Computed values

[HSE] monoclinic HfO₂ (No. 14), Si-W pair (Si(Hf)–W(Hf)), charge 0, spin 1, about C1 symmetry, nucleus: Hf with 7 O at 2.03 to 2.30 Å, 3.32 Å from the atom with the most spin (remark: hardly checked against measurements for such a metal; the isotropic part lacks core polarization): ¹⁷⁷Hf isotropic hyperfine parameter a_iso = 9.83 MHz, ¹⁷⁷Hf dipolar HFC A_dip (A∥ = A_iso + 2A_dip) = 0.32 MHz